DFT results

When Fe2RuCo3Ga6 (C2/m) is calculated with DFT (PBEsol) (remark: doubtful: the cell and its end members may not have kept one structure), the excess enthalpy over a mechanical mixture of P4/mmm FeCoGa2 and P4/mmm RuCoGa2 is 7.012 meV atom⁻¹.